DFT results

crystal, space group, system, functional, "mean CLTE, 300 K to 800 K (MD, universal potential) [×10⁻⁶ K⁻¹]"
Au2MoW2Si5, Pmmn, temperature: 800, "PET-MAD, by classical dynamics", 11.6
Ga33O47, Pm, temperature: 800, "PET-MAD, by classical dynamics", 8.8